defect complex of an oxygen vacancy and an added fluorine atom near the a-ZrO2/a-Al2O3 heterointerface, depth in a-Al2O3 = 0.1 Å, relative to interface 1; HSE06 (remark: one site in one model; the defect moves or rebonds away from this site); net spin moment (charge state +1): 0.00 μB; length of the F atom's shortest bond, to Al (charge state +1): 1.892 Å; intrinsic atomic orbital (IAO) charge of the F atom (charge state +1): -0.49 e
amorphous indium gallium oxide with an atomic In:Ga ratio of 2:1, O atom (bonded to 4 In; 2.83 Å from the defect) at interstitial H (charge +1; as a hydroxyl; nearest metals In at 2.5 Å, In at 2.7 Å, Ga at 2.7 Å, In at 2.7 Å and In at 2.9 Å); HSE06 on r2SCAN geometries (remark: such values missed their lab check; a learned potential made the glass); quadrupole coupling C_Q of ¹⁷O: 4.39 MHz
amorphous SiO2 surface with an F coverage of 4.1 nm⁻², etch step (*O)SiF3 + CF3(g) → *O• + SiF3(CF3)(g) (CF3• breaking the last Si-O back bond, from the Si side; once the site has reacted with 2 HF), site with one Si atom initially bonded to three F (1.56, 1.57, 1.57 Å) and one O (1.60 Å), 1.45 nm² surface cell; transition-state theory on HSE06-D3(BJ)//r2SCAN+rVV10 with a CCSD(T) cluster correction (remark: this method missed its lab check on barriers; a lower path may exist; one patch of a glass that a learned potential made; one site of one small amorphous model; semilocal DFT tends to lower or remove radicals' barriers; the surface is metastable, as it has a lower form); log10 of the rate of crossing the barrier in s⁻¹ (from the gas at 1 Torr, per free site, 25 °C): -59.9; log10 of the rate of crossing the barrier in s⁻¹ (from the gas at 1 Torr, per free site, 250 °C): -34.1; log10 of the rate of crossing the barrier in s⁻¹ (from the gas at 1 Torr, per free site, 600 °C): -20.2; log10 of the rate constant of crossing the barrier in s⁻¹ (from the adsorbed state, 25 °C): -50.8
SiO2/Si(001), Si atom (bonded to 1 C at 1.86 Å and 3 Si at 2.33 to 2.40 Å; bonded to the added C; 0.7 Å into the Si from the interface) at a Si dangling bond (backed by three Si, a model of the Pb1 centre) with added CH3 (charge 0; 0.5 Å into the amorphous SiO2 from the interface) in a stack; HSE06 ΔSCF (remark: atoms' shifts narrowly missed their lab check; one small model of the interface; the frozen core made Si's shifts 12% too large in test molecules); core-level Si 2p binding-energy shift (relative to the same atom without the defect): -0.15 eV
monoclinic HfO2 (space group P21/c), Lu on Hf's site next to W on Hf's site, in its lowest form at each charge; r2SCAN (remark: not checked against measurements); transition level above valence band (+1/0): 2.45 eV; pressure coefficient of the transition level's height above the valence band (+1/0): 11 meV/GPa; pressure coefficient of the transition level's depth below the conduction band (+1/0): -6 meV/GPa
shorted metal-ferroelectric-metal structure of Pca2_1 Hf0.5Zr0.5O2(111) with Ru(0001) as top and bottom electrodes, 6 cation planes, ordered alloy film, hcp Ru strained in-plane to the film, monodomain with abrupt interfaces, P from cubic fluorite, top electrode's first atomic layer swapped entirely for Mo, down-polarized (away from the top interface); TASK on r2SCAN+rVV10 geometries (remark: the same calculation in HSE06 missed its lab check); electron barrier (interface that the polarization points away from): 1.44 eV; electron barrier (interface that the polarization points toward): 2.42 eV; hole barrier (interface that the polarization points away from): 3.89 eV; hole barrier (interface that the polarization points toward): 2.91 eV
Si vacancy near the interface of nitrided SiO2 on the polar faces of 4H-SiC, Si-face 4H-SiC(0001)/nitrided SiO2 interface 1, 3.2 Å on the 4H-SiC side; r2SCAN (remark: one site in one model; a metastable level in HSE06; the defect moves or rebonds away from this site; a broken-symmetry spin state; the same calculation in HSE06 missed its lab check); transition level above valence band of 4H-SiC (0/-1): 1.26 eV
HfZrO4 (space group Pc), C on O's site next to F on O's site, polar orthorhombic phase, Hf and Zr in alternate (001) planes, charge -2, spin 1/2, on the O site with 1 Hf and 2 Zr at a mean 2.11 Å and the O site with 2 Hf and 2 Zr at a mean 2.19 Å, about C1 symmetry, nucleus: Zr with 6 O at 2.11 to 2.43 Å and 1 F at 2.14 Å, with the most spin; HSE06 (remark: hardly checked against measurements for such a metal; much of the isotropic part may be the PAW potential's error; the isotropic part is numerically unsure by about 3 MHz; the orbital term is left out, and may be large; the isotropic part lacks core polarization); principal ⁹¹Zr hyperfine value (smallest in size): 56.2 MHz; principal ⁹¹Zr hyperfine value (middle in size): 83.0 MHz; principal ⁹¹Zr hyperfine value (largest in size): 105 MHz
WCl6 adsorbed on Si-terminated tetragonal WSi2(112) precovered with 4.8 CH3 per nm², 1.24 nm² cell; optB88-vdW//rev-vdW-DF2 (remark: the same calculation in rev-vdW-DF2 missed its lab check on clean surfaces; includes a transfer of charge that depends on the cell, and is probably overstated); adsorption energy (negative if bound): -1.17 eV
tetragonal perovskite barium metatitanate, Rh substitutional on Ba; HSE06 (remark: the perfect host is probably unstable at 0 K; less sure for a partly filled d or f shell; the host's gap is unsure); transition level above valence band (+2/+1): 0.69 eV; transition level below conduction band (+2/+1): 2.65 eV; transition level above valence band (+1/0): 1.86 eV; transition level below conduction band (+1/0): 1.49 eV; transition level above valence band (0/-1): 2.52 eV; transition level below conduction band (0/-1): 0.83 eV
monoclinic zirconium(IV) oxide, Sr-vacancy pair (Sr_Zr–V_O), charge -1, spin 1/2, on the O site with 3 Zr at a mean 2.09 Å, about C1 symmetry, nucleus: Zr with 6 O at 2.00 to 2.28 Å, 3.59 Å from the atom with the most spin; DD-PBE0 on HSE06 geometries; net spin on the atom (in its Voronoi cell): 0.233 electrons
tetragonal (P42/nmc) HfO2 with S on 3.12% of the anion sites, variable-cell relaxation to zero stress, Hf32O62S2 supercell; r2SCAN+rVV10 (remark: the tetragonal cell is distorted, and is tetragonal only on average); volume per cation site: 33.95 Å³
W (wolfram) (space group Pm-3n), interstitial I diffusion, exposed to HI and H2 at 1 bar each, extrapolated from infinite dilution, ignoring compound formation; r2SCAN + harmonic transition-state theory (remark: not checked against measurements; the small cell strains the interstitial, raising its energy; the small cell strains the saddle, raising its energy); log10 of the permeability in atoms/(m s) (100 °C): -158.9; log10 of the permeability in atoms/(m s) (400 °C): -80.8; log10 of the permeability in atoms/(m s) (800 °C): -44.5
rutile titanium(IV) oxide, Ru substitutional on Ti, total spin moment of 2 μB in the +2 charge state and 3 μB in the +1 charge state; HSE06 (remark: depends on the cell's size; the host also self-traps holes; such barriers missed their lab check, and real ones can be far lower); classical capture barrier from the configuration-coordinate curves (hole capture at charge +1): 0.03 eV; Marcus capture barrier (hole capture at charge +1): 0.04 eV
the reaction Rh(CH2CHCH2)(CO)2* → Rh(CH2CCH2)(CO)2* + H* on Si-terminated MnP-type RhSi(011) (axes b < a < c) precovered with 12.6 Si per nm², 1.58 nm² cell; rev-vdW-DF2 (remark: this method missed its lab check on clean surfaces' barriers; the barrier may be too high, as the path starts above the reactants' lowest state; the search may have missed a lower arrangement of the layer); energy of the transition state relative to the gas-phase reactant: 0.08 eV; energy of the transition state less that on the clean surface, both relative to the gas: 1.10 eV
zircon-type ZrSiO4, Al-H pair (Al_Si–H_i), charge +1, spin 1/2, about C1 symmetry, nucleus: O with 1 Si at 1.63 Å and 2 Zr at 2.12 to 2.33 Å, 2.85 Å from the atom with the most spin; DD-PBE0 on HSE06 geometries (remark: the sign means little, as η is near 1); quadrupole coupling eQVzz/h of ¹⁷O: 2.84 MHz
ordered Mg0.5Zn0.5O (space group Pmc21), Pd at an interstitial site, ordered alloy; DD-RSH-CAM; distance from the Pd atom to its nearest neighbour, O (charge +4): 1.95 Å; distance from the Pd atom to its nearest neighbour, O (charge +3): 1.99 Å; distance from the Pd atom to its nearest neighbour, O (charge +2): 2.12 Å; distance from the Pd atom to its nearest neighbour, O (charge +1): 2.02 Å; distance from the Pd atom to its nearest neighbour, O (charge 0): 2.01 Å
amorphous In-Ga-Zn oxide (In:Ga:Zn = 1:2:1), Ga atom (bonded to 4 O; 2.97 Å from the defect) at an O vacancy holding two H (charge +2; as one H on metal and a hydroxyl; the missing O was bonded to 1 In, 1 Ga and 1 Zn; nearest metals Zn at 1.9 Å, Ga at 2.1 Å, In at 2.9 Å, Ga at 3.3 Å and Ga at 3.3 Å); r2SCAN (remark: not checked against measurements; a learned potential made the glass; without the cell's charged background, about 0.2 eV higher per unit of positive charge; with the core hole its sign may differ); initial-state Ga 1s binding-energy shift (relative to its element's mean in the defect-free film): 0.14 eV; initial-state Ga 1s binding-energy shift (relative to the same atom without the defect): 0.13 eV
gaseous YCl3(PMe3), name: trichloro(trimethylphosphine)yttrium; ωB97M-V without VV10//ωB97X-D3(BJ) (remark: not checked against measurements); mean static electronic polarizability: 21.3 Å³
bare GaN(10-10), Cl atom (bonded to Cl) of intact adsorbed Cl2, coverage 1.01 per nm²; r2SCAN ΔSCF on r2SCAN+rVV10 geometries (remark: not checked against measurements; at best metastable, as a reacted form is lower; less sure, as electrons probably drifted into a level that the hole pulls down); core-level Cl 2p3/2 binding-energy shift (relative to Cl bonded to Cl in gaseous Cl2): -5.46 eV; final-state (screening) part of the Cl 2p3/2 shift (relative to Cl bonded to Cl in gaseous Cl2): -3.24 eV
MgCl2 (10-14), ligand transfer Cl* + BBr3 → Br* + BClBr2, which hands Br to a top Mg atom (originally bonded to 5 Cl), 1.56 nm² slab cell; HSE06-D3(BJ)//r2SCAN+rVV10 (remark: not checked against measurements); adsorption energy before reaction (negative if bound): -0.84 eV; reaction energy (from the separated reactants to the separated products): -0.17 eV; reaction energy (from the separated reactants to the adsorbed products, before desorption): -0.63 eV; desorption energy of the gaseous product: 0.46 eV
ZrN (zirconium(III) nitride) (space group Fm-3m), under uniaxial strain perpendicular to (110), in-plane lattice parameters fixed; r2SCAN; lowest phonon frequency (over a small supercell's wavevectors without the translations, negative if imaginary, at 12% tensile strain): 1.39 THz; lowest phonon frequency (over a small supercell's wavevectors without the translations, negative if imaginary, at 15% tensile strain): 0.28 THz
a-InGaZnO (In:Ga:Zn = 3:1:2), In atom (bonded to 6 O; 3.95 Å from the defect) at interstitial H (charge -1; as a hydroxyl; nearest metals Ga at 2.3 Å, In at 2.6 Å, In at 2.8 Å, In at 2.8 Å and Ga at 3.0 Å); r2SCAN (remark: such values missed their lab check, which had only other elements; a learned potential made the glass; it may ionize in a larger cell; metals trap two of the electrons, and in HSE06 such forms are almost never as stable as charge +1); quadrupole coupling C_Q of ¹¹⁵In: -88 MHz; field-gradient asymmetry η: 0.50
(10-10) face of beta-Si3N4, initially unpassivated, after 1.5 N per square nanometer are each substituted with 3 Br, removal of one surface atom as SiBr4(g), 1.32 nm² slab cell; r2SCAN+rVV10 (remark: not checked against measurements; a rebuilt layer, which a real surface needn't reach; an upper bound); removal energy (at the easiest site found, with any ligands taken from the surface): 9.12 eV
an intermediate of the gas-phase silylation Pt(CH3)2(CO)2 + Si2H6 → Pt(SiH3)(CH3)(CO)2 + SiH3CH3, singlet, whose only reacting bonds are the old Pt-C and the new Pt-Si; ωB97X-D3(BJ); Pt-C distance (bond that the reaction breaks): 2.16 Å; Pt-C Mayer bond order (bond that the reaction breaks): 0.74; Si-Si distance (bond that the reaction breaks): 2.98 Å; Si-Si Mayer bond order (bond that the reaction breaks): 0.21; Pt-Si distance (bond that the reaction forms): 2.36 Å; Pt-Si Mayer bond order (bond that the reaction forms): 0.74
O vacancy plus F close to the interface between orthorhombic-phase Hf0.5Zr0.5O2(100) and amorphous SiO2, within orthorhombic-phase Hf0.5Zr0.5O2 at a distance of 1.8 Å from interface 2; HISS (remark: one site in one model; not checked against measurements); binding energy (positive if bound) relative to a free F atom (charge +1 before and after): 6.95 eV; binding energy (positive if bound) relative to a free F atom (Fermi level at the VBM of orthorhombic Hf0.5Zr0.5O2): 2.54 eV; binding energy (positive if bound) relative to a free F atom (Fermi level at mid-gap of orthorhombic Hf0.5Zr0.5O2): 5.76 eV; binding energy (positive if bound) relative to a free F atom (Fermi level at the CBM of orthorhombic Hf0.5Zr0.5O2): 3.83 eV
Rh (elemental rhodium) (space group Fm-3m), substitutional Ca dopant; PBEsol on r2SCAN geometries (remark: not checked against measurements); solution energy (against bulk Ca): 0.65 eV
amorphous indium zinc oxide with an atomic In:Zn ratio of 1:3, Zn atom (bonded to 4 O; to 5 O without the defect; 2.28 Å from the defect) at an O vacancy (charge +2; the missing O was bonded to 1 In and 3 Zn; nearest metals Zn at 2.3 Å, In at 2.3 Å, Zn at 2.6 Å, Zn at 2.7 Å and Zn at 2.7 Å); LAK on r2SCAN geometries (remark: such values missed their lab check; a learned potential made the glass); quadrupole coupling C_Q of ⁶⁷Zn: 15.9 MHz
dissociation of adsorbed N2O into adsorbed NO and N on CO-precovered Mo(110) (10.7 CO per nm²), slab cell with a surface area of 1.12 nm²; optB88-vdW//rev-vdW-DF2 (remark: the same calculation in rev-vdW-DF2 missed its lab check on clean surfaces' barriers; the barrier may be too high, as the path starts above the reactants' lowest state; any barrier to entering the layer is left out); energy of the transition state relative to the gas-phase reactant: -0.68 eV
NF3 adsorption on Si(100)-2×1 with a single F on each atom of every dimer, 0.85 intact molecules per nm²; RPBE-D3//r2SCAN+rVV10 (remark: not checked against measurements; at best metastable, as a reacted form is lower in r2SCAN+rVV10); adsorption energy (negative if bound): -0.04 eV
3C-SiC(001)-2×1 with the rest of the surface covered by H, reaction SiCl3CH3(g) → SiCl2CH3* + Cl* (dissociative adsorption) at the two atoms of one dimer (bare Si and bare Si), in-plane supercell area 1.52 nm²; r2SCAN+rVV10 (remark: not checked against measurements); adsorption energy before reaction (negative if bound): -0.55 eV; reaction energy (from the separated reactants to the product): -2.81 eV
polar orthorhombic (Pca21) Hf0.5Zr0.5O2 with Ba on 6.25% of the cation sites and compensating vacancies on 3.12% of the O sites, clamped to the polar phase's (111) plane at -2% biaxial strain, in its own lowest orientation, one quasi-random Hf15Zr15Ba2O62 cell; r2SCAN+rVV10; mean Bader charge of Ba: 1.53 e; mean Bader charge of Hf: 2.71 e; mean Bader charge of Zr: 2.67 e; mean Bader charge of O: -1.35 e